formula, space group, functional, result
triclinic Na2Cu(C5O5)2·6H2O, No. 2, r²SCAN+rVV10, "copper 3d occupation number per atom 9.2; copper 3d band centre (filled states only, valence band top at zero) -2.20 eV; hydrogen 1s occupation number per atom 0.4; hydrogen 1s band centre (filled states only, valence band top at zero) -7.82 eV; carbon 2p occupation number per atom 2.2; carbon 2p band centre (filled states only, valence band top at zero) -6.57 eV"
tetragonal Ac2BiHO, No. 119, r²SCAN, bismuth 6p occupation number per atom 3.6; DOS-weighted average of E − EF over occupied Bi 6p states -1.53 eV; oxygen 2p occupation number per atom 4.7; DOS-weighted average of E − EF over occupied O 2p states -4.30 eV; hydrogen 1s occupation number per atom 1.0; DOS-weighted average of E − EF over occupied H 1s states -4.67 eV